DFT results

CdZnSn2O6 [R3], -1.5% [11-20] uniaxial strain
functional: GGA-PBEsol
mean atomic volume: 12 Å³ per atom

AuCuCl2 [P4/mmm], in the unit cell of AgCuCl2
functional: GGA-PBE
remark: doubtful
density of states N(E) averaged over approximately EF ± 0.2 eV: 0.198 states/eV per atom

MoS2, freestanding sheet
functional: GGA-PBE
remark: without LO-TO splitting
highest-frequency Γ mode without LO–TO splitting: 457 1/cm

Ge3Sn3Si2 [Cm]
functional: vdW-DF2
DOS at EF: 0.076 states/eV per atom

In4GaAl3N8 [P3m1]
functional: PET-OMAD-S (machine-learned potential)
mean atomic volume: 13 Å³ per atom

Ga2AlAs3 [P3m1]
functional: GLLB-SC
hole conductivity effective mass (directional harmonic mean): 0.157 m_e

TlI [Cmcm]
functional: DFT-LDA
calculated energy band gap: 1.7 eV
expt.: band gap = 2.8 eV

BaSrO2 [R-3m], +2.25% shear strain between [0001] and [11-20]
functional: LAK
calculated energy band gap: 2.8 eV

MgScGaO4 [R3m]
functional: GGA-PBEsol
wavenumber of the lowest-lying optical phonon at the Brillouin zone centre (negative if imaginary): 119.4 1/cm
average electronic part of the relative permittivity: 3.984
zero-frequency electronic refractive index (directional average): 1.996
signed birefringence (nε − nω): -0.079

tetragonal PbTiO3 [P4mm], +2.4% uniaxial strain along [110]
functional: DFT-LDA
elastic strain energy: 5.147 meV atom⁻¹
axial stress under uniaxial loading (tensile positive): 5.821 GPa

HfSnS4 [P-3m1]
functional: LDA (VWN)
hole conductivity effective mass (directional harmonic mean): 0.770 m_e

CSi3 [R3m]
functional: GGA-PBE
density of states N(E) averaged over approximately EF ± 0.2 eV: 0.166 states/eV per atom